Calculated properties

We ran DFT-HSE06 on SrSnS2 (space group Cm, No. 8) and found that its ε∞ is 9.17, its n is 3.03, its linear birefringence is 0.553, its electronic zero-frequency reflectivity R(0) is 0.254 and its electronic dipole polarizability is 18.3 Å³ per formula unit.